Zr2S (space group P-3m1, no. 164), substitutional chlorine on the sulfur site, 1 of 9 replaced by DFT (LDA) (remark: doubtful: it includes the strain energy of another functional's geometry) => substitutional energy 1.80 eV
ε-FeSi, substitutional zinc on the silicon site, 1 of 16 replaced by DFT (PBEsol) (remark: doubtful) => substitutional energy 2.01 eV
MoZrSe3Te (space group P3m1, no. 156), substitutional chlorine on the selenium site (site 2 of 3), 1 of 12 replaced by rVV10 => density of states N(E) averaged over approximately EF ± 0.4 eV 0.651 states/eV per atom
Ti2Ir2CoCuAl2 (space group P-4m2), neutral Cu-on-Al antisite, 32-atom cell, from the pure elements by PET-OMat-S (machine-learned potential) => formation energy 1.49 eV
Pd5TiSi (space group P4/mmm, no. 123), neutral titanium antisite on the silicon site, 28-atom cell, μi = μi(pure element) by DFT (r2SCAN) => formation energy 1.42 eV
Au7Pd5 (space group C2/m, no. 12), (100) surface, t_film = 12.8 Å by r2SCAN+SOC => E_vac − EF 5.19 eV
Bi-I, substitutional lead dopant, 1 of 32 replaced by PBEsol+SOC (remark: doubtful: it includes the strain energy of another functional's geometry) => substitutional energy 0.38 eV
Pb4Li4YGdCa2 (space group C2/m, no. 12) by DFT (r2SCAN) => density of states N(E) averaged over approximately EF ± 0.4 eV 0.387 states/eV per atom, spin polarization ratio near the Fermi energy -4.03 %, largest on-site spin moment 7.206 μB, excess enthalpy over a mechanical mixture of P-3m1 CaYLi2Pb2 and P-3m1 CaGdLi2Pb2 -0.224 meV/atom